Computed values

Calculations on Al2Ag2Ba(100) surface [P4/nmm] (d_slab = 4.6 Å) with r²SCAN yield a work function of 3.0 eV.
With HISS, we obtain for Zn4AgSr5(101) surface [P4/mmm] (d_slab = 14.9 Å) a work function of 3.0 eV.
Calculations on Au2MgCa(110) surface [P4/mmm] (d_slab = 4.8 Å) with r2SCAN+SOC yield a work function of 3.1 eV.
With r²SCAN, we obtain for MoNb7(100) surface [I4/mmm] (d_slab = 11.5 Å) a work function of 4.6 eV.
Calculations on a slab cut parallel to the (11-20) plane of InNbS2 (~8 Å thick, outermost Nb replaced by V) with PBEsol yield a work function of 4.4 eV.
Calculations on TiAl3-type Ni3Ta(100) surface (d_slab = 5.4 Å) with LDA yield a work function of 4.8 eV.
Calculations on Ge replacing Sb in a sheet of BiSbSeTe2 (sublattice concentration 1/7) with PBEsol (remark: doubtful) yield a work function of 5.1 eV.
With r2SCAN+rVV10, we obtain for Ni4La2P3(100) surface [I-4m2] (d_slab = 3.9 Å) a work function of 3.8 eV.
With LDA, we obtain for a free-standing 2D crystal of Nb3Te2 [I4/mmm] (2-layer slab) a work function of 4.0 eV.
With LDA, we obtain for SnNiRhLaAs(100) surface [P4/nmm] (d_slab = 8.6 Å) a work function of 4.3 eV.
Calculations on the (0001) surface of Pt2AuAg3 [P-3m1] (7.1 Å film) with vdW-DF-cx yield a work function of 4.9 eV.
With r²SCAN, we obtain for Sc3Se(001) surface [Cmcm] (d_slab = 4.2 Å) a work function of 3.1 eV.
With GAM, we obtain for Al5In(110) surface [P4/mmm] (d_slab = 8.3 Å) a work function of 4.1 eV.
Calculations on the (111) surface of VRu3 [Pm-3m] (10.8 Å film) with rMS-RPBEl yield a work function of 4.7 eV.
With PBEsol, we obtain for PdRh8(110) surface [I4/mmm] (d_slab = 11.4 Å) a work function of 5.2 eV.
Calculations on half-Heusler CuMgSb(110) surface [F-43m] (d_slab = 10.9 Å) with r²SCAN yield a work function of 4.0 eV.
Calculations on the (001) surface of Ti8Zn [I4/mmm] (7.8 Å film) with PBEsol yield a work function of 3.8 eV.
With PBEsol, we obtain for plutonium bismuthide(110) surface [Fm-3m] (d_slab = 13.4 Å) (remark: not the ground state) a work function of 3.8 eV.
With HSE06+D3(BJ), we obtain for a free-standing 2D crystal of Nb3S4 [P-3m1] (2-layer slab) a work function of 5.8 eV.
Calculations on a (101) film of Sr6Sb3O2 (about 15 Å thick (on the ordered crystal's own axes)) with vdW-DF2 (remark: doubtful) yield a work function of 2.7 eV.
With HSE06, we obtain for HfTiCrN3(11-20) surface [P3m1] (d_slab = 9.2 Å) (remark: not the ground state; doubtful: the cells may be in different spin or electronic states, so their differences needn't come from the stated change) a work function of 3.1 eV.
Calculations on a slab cut parallel to the (100) plane of CuRuCaSi2 (~8 Å thick, outermost Ca replaced by La) with PBEsol yield a work function of 3.8 eV.
Calculations on the (110) surface of La3ScZn4 [P4/mmm] (12.3 Å film) with HSE03 yield a work function of 3.2 eV.
With PBEsol, we obtain for BiZr2O2(101) surface [I4/mmm] (d_slab = 3.5 Å) a work function of 3.2 eV.